## CaAuCuGe$_{2}$ (space group I$\bar{4}$m2), neutral copper monovacancy, supercell size: 25 atoms
PBEsol results
density of states within about 0.4 eV of the Fermi level: 0.360 states/eV per atom

## Sr$_{3}$TaAl$_{2}$O$_{9}$ (space group P$\bar{3}$m1), germanium at the aluminum position, substituted fraction x = 1/6
TM results
density of states within about 0.4 eV of the Fermi level: 0.302 states/eV per atom

## YZr$_{3}$C$_{2}$S$_{2}$ (space group P3m1)
PBEsol results
volume: 15.8 Å³ per atom

## Ti$_{2}$Sn (space group P6$_{3}$/mmc), aluminum at the tin position, substituted fraction x = 1/12
r2SCAN results
remark: doubtful
substitution energy: 0.05 eV

## Sn$_{2}$Ge$_{3}$Si$_{3}$ (space group Amm2), neutral tin monovacancy, 32-atom supercell, elemental reference states
HSE06 results
remark: doubtful: it includes the strain energy of another functional's geometry
formation energy: 2.63 eV

## Au$_{4}$Ag$_{2}$Li$_{2}$Cd (space group C2/m)
PET-OMAD-S (machine-learned potential) results
formation energy: -0.28 eV per atom

## LiMoS$_{2}$ (space group P$\bar{1}$), neutral molybdenum-on-lithium antisite (site 1 of 2), supercell size: 32 atoms
HSE06 results
calculated widest gap near the Fermi level: 0.972 eV
calculated gap between filled and empty levels: 0.972 eV
net spin moment of the cell: 1 μB
largest spin moment on one atom: 0.723 μB

## Cu4Hg2Si2Te3S5 (space group Pm)
r2SCAN results
remark: doubtful: the gap is so narrow that the bands may be inverted
electron effective mass: 0.16 electron masses

## Y$_{2}$Sb (space group I4/mmm)
SevenNet-0 (machine-learned potential) results
formation energy: -0.85 eV per atom

## LiVSe$_{2}$ (space group R3m), (11$\bar{2}$0)-oriented surface, 6.7 Å thin film
SCAN+rVV10 results
ionization energy: 5.16 eV

## Cd$_{3}$Hg$_{2}$S$_{4}$Te (space group Imm2), neutral lithium at an interstitial site, 30-atom supercell, elemental reference states
MS1 results
remark: doubtful: it includes the strain energy of another functional's geometry
formation energy: -0.51 eV

## bcc W, palladium at a substitutional site, substituted fraction x = 1/32
HSE06 results
density of states within about 0.4 eV of the Fermi level: 0.362 states/eV per atom

## Pt$_{5}$PdGe$_{2}$Si (space group Amm2), (0 1 0)-oriented surface, 11.4 Å thin film
HSE06 results
work function: 4.92 eV

## NiTe (space group I4/m), (100) surface, 9.0 Å film
PBEsol results
density of states within about 0.2 eV of the Fermi level: 0.589 states/eV per atom

## BaCrSn2F8 (space group P-1)
rVV10 results
largest spin moment on one atom: 3.073 μB

## γ-Ba$_{4}$Ta$_{2}$O$_{9}$ (space group P6$_{3}$/m), selenium at the oxygen position (4-fold site), substituted fraction x = 1/18
PBEsol results
substitution energy: 2.62 eV